Calculated properties

At the optB88-vdW//rev-vdW-DF2 level, the elementary step cyclo[CH2CH2CH2CH2CHCH]* → cyclo[CH2CH2CH2CHCHCH]* + H* on the N/Ti-terminated TiN(100) surface (remark: not checked against measurements) shows a reaction energy (each species adsorbed separately) of 0.50 eV.
According to optB88-vdW//r2SCAN+rVV10, the reaction PhNMe2 → C8H10N* + H* (by C-H scission; PhNMe2 = N,N-dimethylaniline) on bare W(110) (1.13 nm² cell) (remark: not checked against measurements) has a reaction energy (from the separated reactants to the adsorbed products) of -3.47 eV.
According to rev-vdW-DF2, SiH3Br(a) → SiH3(a) + Br(a) on the Si-terminated (110) face of Mo3Si (remark: not checked against measurements) has a reaction energy (each species adsorbed separately) of -0.06 eV.
At the RPBE//rev-vdW-DF2 level, the reaction CH2CH* → C2H2* + H* on Ru/Si-terminated CsCl-type RuSi(110) (remark: not checked against measurements) shows a reaction energy (each species adsorbed separately) of 0.54 eV.
According to r2SCAN+rVV10//rev-vdW-DF2, the reaction CH3C(CH2)CH2* + O* → tmm* + OH* on Mo(111) (tmm: trimethylenemethane) (remark: not checked against measurements) has a reaction energy (each species adsorbed separately) of 0.14 eV.
At the RPBE//r2SCAN+rVV10 level, the reaction Hf-O-H* + Hf(NMe2)4 → Hf-O-Hf(NMe2)3* + HNMe2 (next cycle's ligand exchange; following O-H* + HfCl4 → O-HfCl3* + HCl and then O-HfCl3* + H2O → O-HfCl2(OH)* + HCl and then O-HfCl2(OH)* + H2O → O-HfCl(OH)2* + HCl and then O-HfCl(OH)2* + H2O → O-Hf(OH)3* + HCl; the grafted Hf is bonded to one O and one OH of the surface) on α-cristobalite SiO2(101) with single silanols (one OH per surface Si) at 4.9 per nm² (1.63 nm² cell) (remark: not checked against measurements; other bonds change too) shows a reaction energy (from the separated reactants to the separated products) of -0.49 eV, a reaction energy (from the separated reactants to the adsorbed products, before desorption) of -0.85 eV and a desorption energy of the gaseous product of 0.36 eV.
At the HSE06-D3(BJ)//r2SCAN+rVV10 level, the reaction [C4H10O3P]* + Mo(PhEt)2 → [C4H10O3P]Mo(PhEt)* + PhEt (Mo(PhEt)2 = bis(ethylbenzene)molybdenum) at a full inhibitor layer of butylphosphonic acid (bound by BuPO3H2 + OH* → PC4H10O3* + H2O; 5.4 per nm²) on a-Al2O3 with an OH site density of 7.2 sites/nm² (1.11 nm² cell) (remark: not checked against measurements; its electronic state is in doubt; one patch of a glass that a learned potential made; the reference layer relaxed to a lower form; the separated products may be too high; the slab has a lower form) shows a reaction energy (from the separated reactants to the separated products) of 2.81 eV.
At the rev-vdW-DF2//r2SCAN+rVV10 level, the reaction [C2H3O2]* + RuCpEt(CO)2 → [C2H3O2]Ru(C5H5)Et(CO)* + CO (RuCpEt(CO)2 = dicarbonyl(cyclopentadienyl)(ethyl)ruthenium) at a full inhibitor layer of acetic acid (bound by AcOH + NH2* → C2H3O2* + NH3; 4.3 per nm²) on amorphous Si3N4 with surface densities of 4.3 NH2 and 4.3 NH per nm² (1.16 nm² cell) (remark: not checked against measurements; its edge-sharing tetrahedra may be unusually reactive; one patch of a glass that a learned potential made; the slab has a lower form) shows a reaction energy (from the separated reactants to the adsorbed products) of 1.14 eV.
At the rev-vdW-DF2 level, the surface reaction CH3I_ads → CH3_ads + I_ads on single-crystal Cu(111) (remark: not checked against measurements) shows a reaction energy (each species adsorbed separately) of -0.98 eV.
According to rev-vdW-DF2, the dissociation of Al(acac)Cl* into Al(acac)* and Cl* on Al/Ir-terminated IrAl(110) (acac: acetylacetonate) (remark: this method puts whole depositions too far uphill) has a reaction energy (each species adsorbed separately) of 0.53 eV.
At the rev-vdW-DF2//r2SCAN+rVV10 level, the reaction O-H* + HfCpCl3 → O-Hf(C5H5)Cl2* + HCl (HfCpCl3 = trichloro(cyclopentadienyl)hafnium) on m-ZrO2(-111) hydroxylated with 4.5 bridging OH nm⁻² (1.33 nm² cell) (remark: not checked against measurements) shows a reaction energy (from the separated reactants to the separated products) of -1.36 eV.
At the optB88-vdW//rev-vdW-DF2 level, the reaction tmeda* → CH3N(CH2)CH2CH2N(CH3)CH3* + H* on Ni/Si-terminated NiSi(111) (tmeda: tetramethylethylenediamine) (remark: not checked against measurements) shows a reaction energy (each species adsorbed separately) of -0.36 eV.
At the optB88-vdW//rev-vdW-DF2 level, dissociation of adsorbed BH2OC(CH3)(CHC(CH3)(O)) into acac* and BH2* on Rh(111) (acac: acetylacetonate) (remark: not checked against measurements) shows a reaction energy (each species adsorbed separately) of 0.04 eV.
According to optB88-vdW//rev-vdW-DF2, the reaction Ru(CH2C(CH)CH2)(cymene)* → Ru(cymene)* + CH2C(CH)CH2* on Ru(0001) (cymene: p-cymene) (remark: this method puts whole depositions too far uphill) has a reaction energy (each species adsorbed separately) of 0.13 eV.
According to rev-vdW-DF2, the surface reaction Co(CO)(NO)_ads → Co(NO)_ads + CO_ads over Co(0001) (remark: this method puts whole depositions too far uphill; a ligand is bound by another atom than usual) has a reaction energy (each species adsorbed separately) of 0.23 eV.
At the PBE0-D3(BJ) on r2SCAN+rVV10 geometries level, the reaction Ta-O + NH3 → Ta-NH2 + H-O of one molecule with one Ta-O bond in vitreous Ta2O5 (at one 2.02 Å bond picked as typical, with the attacked Ta bonded to 6 O, and the leaving O to 2 Ta at an angle of 167° to the bond) (remark: the same calculation in r2SCAN+rVV10 missed its lab check on reaction energies; a learned potential made the glass; other bonds change too; the search is unsure in glasses with a metal; the attacked bond doesn't fully break) shows a reaction energy (from the free gas and the empty glass, negative if favourable) of 0.89 eV.
At the r2SCAN+rVV10//rev-vdW-DF2 level, the reaction Rh(PF3)* → Rh* + PF3* on Al/Rh-terminated RhAl(110) (remark: this method puts whole depositions too far uphill) shows a reaction energy (each species adsorbed separately) of -0.01 eV.
According to optB88-vdW//r2SCAN+rVV10, the reaction O-H* + Hf(NMe2)4 → O-Hf(NMe2)3* + HNMe2 (Hf(NMe2)4 = tetrakis(dimethylamido)hafnium) at a full inhibitor layer of pivalic acid (bound by tBuCOOH + OH* → C5H9O2* + H2O; 3.3 per nm²) on a-HfO2 with an OH site density of 6.7 sites/nm² (1.19 nm² cell) (remark: not checked against measurements; a surface atom is drawn up, over an unknown barrier; one patch of a glass that a learned potential made) has a reaction energy (from the separated reactants to the adsorbed products) of 0.56 eV and a reaction energy (from the separated reactants to the separated products) of 0.76 eV.
At the HSE06-D3(BJ)//r2SCAN+rVV10 level, the etch step (*Ge)SiF3 → *GeF + SiF2(g) (SiF2 leaving; once the site has reacted with 2 F2; Ge in place of two of the site's Si neighbours) on Si(100)(2×1)-F, one F atop each dimer atom (1.18 nm² cell) (remark: r2SCAN+rVV10 missed its lab check on desorption; other bonds change too) shows a reaction energy (to the separated products) of 3.39 eV.
At the r2SCAN+rVV10//rev-vdW-DF2 level, the reaction Ti(Cp)* → Ti* + (Cp)* on Si/Ti-terminated C54-TiSi2(131) (axes a < b < c) (remark: this method puts whole depositions too far uphill) shows a reaction energy (each species adsorbed separately) of 0.88 eV.
According to r2SCAN+rVV10//rev-vdW-DF2, the reaction Ti(N(CH3)2)3(Cp)* → Ti(cyclo[CCHCHCHCH])(N(CH3)2)3* + H* on Si-terminated TiSi(210) (axes b < c < a) (remark: this method puts whole depositions too far uphill) has a reaction energy (each species adsorbed separately) of -1.10 eV.
According to PBE0-D3(BJ) on r2SCAN+rVV10 geometries, the reaction Ga-O + HF → Ga-F + H-O of one molecule with one Ga-O bond in vitreous InGaZnO4 (at one 1.84 Å bond picked for a low transition state, with the attacked Ga bonded to 4 O, and the leaving O to 3 Ga at angles of 114° and 152° to the bond) (remark: the same calculation in r2SCAN+rVV10 missed its lab check on reaction energies; a learned potential made the glass; other bonds change too; the search is unsure in glasses with a metal; the molecule falls apart with no barrier; the attacked bond doesn't fully break) has a reaction energy (from the free gas and the empty glass, negative if favourable) of -0.68 eV.
At the RPBE//rev-vdW-DF2 level, the reaction BHCl* → BH* + Cl* on Ir(111) (remark: not checked against measurements) shows a reaction energy (each species adsorbed separately) of -0.49 eV.
According to ωB97M-V//r2SCAN+rVV10, the ligand transfer O* + BF3 → O-BF2* + F*, which hands F to a top In atom (originally bonded to 5 O) on bare bixbyite In2O3(111) (1.78 nm² cell) (remark: not checked against measurements; the ligand ends on another atom) has a reaction energy (from the separated reactants to the product) of -1.72 eV.